{"formula": "Hf3ZrC3O", "sg": "Pmmm, No. 47", "xc": "MACE-MPA-0 (machine-learned potential)", "min. optical phonon freq. at Γ (imag. as negative) [cm^-1]": 107.5}
{"formula": "WMo2N3", "sg": "C2/m", "xc": "PET-MAD-S 1.6 (machine-learned potential)", "min. optical phonon freq. at Γ (imag. as negative) [cm^-1]": 96.86}
{"formula": "CuAu-ordered GaSb0.5As0.5", "sg": "P-4m2, No. 115", "case": "shear strain of +1.12% between the [110] and [001] directions", "xc": "PET-MAD-S 1.6 (machine-learned potential)", "min. optical phonon freq. at Γ (imag. as negative) [cm^-1]": 72.20}
{"formula": "Na2PtO2", "sg": "Immm", "xc": "PET-OMAD-S (machine-learned potential)", "min. optical phonon freq. at Γ (imag. as negative) [cm^-1]": 82.27}
{"formula": "ordered AlSe0.5S0.5", "case": "2D form", "xc": "PET-OMat-S (machine-learned potential)", "min. optical phonon freq. at Γ (imag. as negative) [cm^-1]": 52.52}
{"formula": "Te-I", "case": "+0.5% (0001) biaxial strain", "xc": "PET-MAD-S 1.6 (machine-learned potential)", "min. optical phonon freq. at Γ (imag. as negative) [cm^-1]": 84.10}
{"formula": "Pb2BiTaO6", "sg": "Amm2", "xc": "SevenNet-0 (machine-learned potential)", "min. optical phonon freq. at Γ (imag. as negative) [cm^-1]": 30.71}
{"formula": "In2PSb", "sg": "P3m1", "case": "+0.5% uniaxial strain along [0001]", "xc": "LDA", "min. optical phonon freq. at Γ (imag. as negative) [cm^-1]": 35.53}
{"formula": "ordered W0.5Mo0.5S2", "case": "2D form, both in-plane lattice constants changed by -0.5%", "xc": "MACE-MPA-0+D3(BJ) (machine-learned potential)", "min. optical phonon freq. at Γ (imag. as negative) [cm^-1]": 133.6}
{"formula": "HfTe2", "sg": "P-3m1, No. 164", "xc": "optB88-vdW", "min. optical phonon freq. at Γ (imag. as negative) [cm^-1]": 94.96}
{"formula": "Ti2W2Cu", "sg": "Cm, No. 8", "xc": "EAM (force field)", "remark": "doubtful: it relaxed to a cell whose proportions differ from the given one's by over 8%", "min. optical phonon freq. at Γ (imag. as negative) [cm^-1]": 115.7}
{"formula": "Fe6GaSn", "sg": "P-6m2, No. 187", "xc": "SevenNet-l3i5 (machine-learned potential)", "min. optical phonon freq. at Γ (imag. as negative) [cm^-1]": 76.71}
{"formula": "L10 NiFe", "sg": "P4/mmm, No. 123", "case": "+1% (001) biaxial strain", "xc": "PET-OMat-S (machine-learned potential)", "min. optical phonon freq. at Γ (imag. as negative) [cm^-1]": 204.6}
{"formula": "RhCoAl4", "sg": "P4/mmm, No. 123", "xc": "MACE-MPA-0 (machine-learned potential)", "min. optical phonon freq. at Γ (imag. as negative) [cm^-1]": 121.4}
{"formula": "Cd2SeTe", "sg": "P3m1", "xc": "PET-MAD-S 1.6 (machine-learned potential)", "min. optical phonon freq. at Γ (imag. as negative) [cm^-1]": 30.56}
{"formula": "Cs2Ba2Cl3Br3", "sg": "Pmm2", "xc": "PET-MAD-S 1.6+D3(BJ) (machine-learned potential)", "min. optical phonon freq. at Γ (imag. as negative) [cm^-1]": -37.71}
{"formula": "Sr2ZrTiO6", "sg": "P4mm, No. 99", "xc": "PBE", "min. optical phonon freq. at Γ (imag. as negative) [cm^-1]": -159.3, "mean clamped-ion dielectric constant": 5.092, "n_∞ (orientational average)": 2.256, "optical birefringence (extraordinary minus ordinary)": -0.076}
{"formula": "Nb4WSi", "sg": "P4/mcc, No. 124", "xc": "MACE-MPA-0 (machine-learned potential)", "min. optical phonon freq. at Γ (imag. as negative) [cm^-1]": 60.73}
{"formula": "1T-TiSe2", "case": "at p = 6 GPa", "xc": "rev-vdW-DF2", "min. optical phonon freq. at Γ (imag. as negative) [cm^-1]": 147.9}
{"formula": "YPtBi", "sg": "F-43m, No. 216", "xc": "optB88-vdW", "min. optical phonon freq. at Γ (imag. as negative) [cm^-1]": 114.6}
{"formula": "GeSi5", "sg": "Imm2, No. 44", "xc": "PET-OMat-S (machine-learned potential)", "min. optical phonon freq. at Γ (imag. as negative) [cm^-1]": 122.1}
{"formula": "SnSi2C3", "sg": "Cmc2_1, No. 36", "xc": "PET-OMAD-S (machine-learned potential)", "min. optical phonon freq. at Γ (imag. as negative) [cm^-1]": 133.0}
{"formula": "tetragonal BaTiO3", "sg": "P4mm, No. 99", "xc": "r2SCAN", "min. optical phonon freq. at Γ (imag. as negative) [cm^-1]": -128.2, "mean clamped-ion dielectric constant": 5.459, "n_∞ (orientational average)": 2.336, "optical birefringence (extraordinary minus ordinary)": -0.151, "measured": "electronic permittivity = 5.76 (approximate, square of visible refractive index 2.4), refractive index = 2.4 (average index), size of the birefringence = 0.073 (tetragonal, single crystal, 293 K, average of four crystals, optically negative)"}
{"formula": "anatase HfO2", "xc": "r2SCAN", "min. optical phonon freq. at Γ (imag. as negative) [cm^-1]": 115.9, "mean clamped-ion dielectric constant": 3.872, "n_∞ (orientational average)": 1.968, "optical birefringence (extraordinary minus ordinary)": -0.019, "measured": "HfO2 (phase not stated): electronic permittivity = 4 (refractive index squared), refractive index = 1.95 (infrared)"}
{"formula": "InCuSc2O4", "sg": "P-6m2, No. 187", "xc": "PBE", "min. optical phonon freq. at Γ (imag. as negative) [cm^-1]": 37.82}
{"formula": "Na2AlBC2", "sg": "P-6m2, No. 187", "xc": "PBEsol", "min. optical phonon freq. at Γ (imag. as negative) [cm^-1]": 112.9}
{"formula": "ZrSe2", "case": "sheet, +2.4% uniaxial strain along a shortest lattice vector, other dimensions held", "xc": "GFN1-xTB (tight binding)", "min. optical phonon freq. at Γ (imag. as negative) [cm^-1]": 101.4}
{"formula": "In3PAs2", "sg": "Pmm2, No. 25", "xc": "r2SCAN", "min. optical phonon freq. at Γ (imag. as negative) [cm^-1]": 42.44}
{"formula": "SnSi2Ge3", "sg": "C222, No. 21", "xc": "GFN1-xTB (tight binding)", "min. optical phonon freq. at Γ (imag. as negative) [cm^-1]": 44.50}
{"formula": "Zn3AlGaO6", "sg": "R3m, No. 160", "xc": "SevenNet-l3i5+D3(BJ) (machine-learned potential)", "min. optical phonon freq. at Γ (imag. as negative) [cm^-1]": 54.35}
{"formula": "KNaZn2F6", "sg": "Fm-3m, No. 225", "case": "at p = 3 GPa", "xc": "PET-OMAD-S (machine-learned potential)", "min. optical phonon freq. at Γ (imag. as negative) [cm^-1]": -114.8}
{"formula": "ordered Hg0.5Zn0.5Se", "sg": "P3m1, No. 156", "xc": "PBEsol", "min. optical phonon freq. at Γ (imag. as negative) [cm^-1]": 28.65}